First-principles data

We ran HSE06 on an O vacancy near the interface of nitrided SiO2 on 4H-SiC(11-20) (distance to interface 1 = 0.6 Å, in a-SiO₂, Si coordination number 2) (remark: one site in one model; the defect moves or rebonds away from this site; this method missed its lab check) and found that its effective correlation energy U_eff at charge state -1 is -1.44 eV.